DFT results

When ordered Cd0.5Zn0.125Hg0.375Se0.5Te0.5 [Cm] is calculated with DFT (PBEsol), the computed band gap is 0.00 eV. We ran PET-OMAD-S (machine-learned potential) on neutral interstitial Te (Te_i) in ordered Cd0.8Zn0.2Se0.8Te0.2 [Cm] (30-atom host supercell, chemical potentials taken from the elemental phases) and found that its formation energy is 1.83 eV. When the (010) surface of Ca3Zn2Ge4 [C2/m] (8.4 Å film) is calculated with r2SCAN meta-GGA, the mean density of states in a window of roughly ±0.2 eV centred on E_F is 0.320 states/eV per atom. We ran r2SCAN meta-GGA on a neutral Sr vacancy in SrYPt2Ga2 [C2/m] (24-atom cell, from the pure elements) and found that its formation energy is 3.47 eV.